Computed values

rhombohedral Bi, substitutional Cd dopant (Cd_Bi), 1 in 32 by HISS => density of states within about 0.4 eV of the Fermi level 0.183 states/eV per atom
orthorhombic Al6CoRh2Ru3 in No. 65, neutral vacant Ru site (Va_Ru) (site 2 of 2), 36-atom cell, from the pure elements by r2SCAN (remark: doubtful) => defect formation energy 2.08 eV
monoclinic Cd2In3MgSc6 in No. 12 by r2SCAN => density of states within about 0.4 eV of the Fermi level 0.726 states/eV per atom, shear modulus (Hill average) 34.30 GPa, Young's modulus (Hill average) 88.58 GPa, Poisson's ratio (Hill average) 0.291, longitudinal speed of sound in a polycrystal 4.651 km/s, transverse speed of sound in a polycrystal 2.524 km/s
tetragonal BaSe2Zn in No. 84 by LDA => mean electron mass 0.27 m_e
orthorhombic NbSi6TaW in No. 42, (100) slab, 9.2 Å film by PBEsol => work function 4.17 eV
orthorhombic Al3GaInP5 in No. 44, (010) slab, 7.8 Å film by r²SCAN+D4 => surface energy 1.04 J/m2
monoclinic Au5Ga2Pb2 in No. 12 by PET-MAD-S 1.6 (machine-learned potential) => elastic Debye temperature 122.3 K
Pt3In2 in P63/mmc, Rh substituting for Pt, 1 in 24 by PBEsol (remark: doubtful) => substitution energy 0.47 eV